When double perovskite CrMnLa<sub>2</sub>O<sub>6</sub> is calculated with r2SCAN+U, the computed direct band gap is 1.07 eV.
We ran HSE06 on K4Cd2PbSn (Amm2) and found that its computed direct band gap is 0.52 eV, its computed band gap in the presence of spin-orbit coupling is 0.27 eV and its computed SOC-corrected minimum direct gap is 0.53 eV.
We ran HSE06 on monoclinic Sr<sub>2</sub>SiSe<sub>2</sub>S<sub>2</sub> (P2<sub>1</sub>/m) and found that its computed direct band gap is 3.57 eV and its computed band gap in the presence of spin-orbit coupling is 3.46 eV.
When monoclinic Cu<sub>2</sub>Mg<sub>3</sub>P<sub>3</sub>O<sub>12</sub> (C2/c) is calculated with r2SCAN, the computed direct band gap is 0.35 eV.
When orthorhombic radium manganese sulfide RaMnS<sub>2</sub> (Cmcm) is calculated with HSE06, the computed direct band gap is 2.97 eV and the computed band gap in the presence of spin-orbit coupling is 2.98 eV.
We ran HSE06 on Am5As2O10Cl (C2/m) and found that its computed direct band gap is 2.71 eV.
When Li2TiCl6 (R-3) is calculated with r2SCAN+rVV10, the computed direct band gap is 2.42 eV.
We ran HSE06 on monoclinic thallium indium bromide TlIn<sub>2</sub>Br<sub>3</sub> (P2<sub>1</sub>/m) and found that its computed direct band gap is 2.25 eV, its computed band gap in the presence of spin-orbit coupling is 2.00 eV and its computed SOC-corrected minimum direct gap is 2.15 eV.
When orthorhombic AgOHF (P2<sub>1</sub>2<sub>1</sub>2<sub>1</sub>) is calculated with HSE06, the computed direct band gap is 1.80 eV.
When monoclinic potassium neptunium chloride KNpCl<sub>5</sub> (C2/c) is calculated with r2SCAN+U, the computed direct band gap is 2.27 eV and the computed band gap in the presence of spin-orbit coupling is 2.13 eV.
We ran r2SCAN+rVV10 on C4H4Li2O6 (C2221) and found that its computed direct band gap is 4.95 eV.
We ran HSE06 on SrZnV2O7 (P21/c) and found that its computed direct band gap is 4.42 eV and its computed band gap in the presence of spin-orbit coupling is 4.42 eV.
When monoclinic Ce<sub>4</sub>N<sub>2</sub>Te<sub>2</sub>S (C2/m) is calculated with HSE06, the computed direct band gap is 0.70 eV.
When Ag3PdCl7 (Cm) is calculated with HSE06, the computed direct band gap is 1.23 eV and the computed band gap in the presence of spin-orbit coupling is 1.05 eV.
We ran r2SCAN+U on CuFe2V3O12 (P-1) and found that its computed direct band gap is 0.88 eV.
We ran HSE06 on rhombohedral barium technetium oxide Ba<sub>3</sub>Tc<sub>2</sub>O<sub>9</sub> (R-3m) and found that its computed direct band gap is 0.64 eV.
When Ba2CuPO (P21/m) is calculated with r2SCAN, the computed direct band gap is 0.77 eV.
When trigonal cobalt platinum iridium oxide CoPtIrO<sub>6</sub> (P-31c) is calculated with HSE06, the computed direct band gap is 0.55 eV.
When monoclinic lithium tin vanadium oxide Li<sub>4</sub>SnVO<sub>6</sub> (C2) is calculated with HSE06, the computed direct band gap is 3.03 eV and the computed band gap in the presence of spin-orbit coupling is 2.92 eV.
When monoclinic potassium yttrium neptunium selenide K<sub>2</sub>Y<sub>2</sub>NpSe<sub>6</sub> (C2/m) is calculated with HSE06, the computed direct band gap is 2.59 eV.
We ran HSE06 on monoclinic Cu<sub>2</sub>H<sub>3</sub>F<sub>6</sub> (C2/c) and found that its computed direct band gap is 0.65 eV.
When monoclinic magnesium gold fluoride MgAuF<sub>6</sub> (C2/c) is calculated with HSE06, the computed direct band gap is 2.52 eV and the computed band gap in the presence of spin-orbit coupling is 2.43 eV.
When monoclinic Ti<sub>6</sub>Sr<sub>2</sub>O<sub>11</sub>N<sub>2</sub> (Cm) is calculated with HSE06, the computed direct band gap is 3.64 eV and the computed band gap in the presence of spin-orbit coupling is 3.62 eV.
We ran HSE06 on monazite-type ThSiO<sub>4</sub> and found that its computed direct band gap is 7.03 eV, its computed band gap in the presence of spin-orbit coupling is 6.93 eV and its computed SOC-corrected minimum direct gap is 7.03 eV.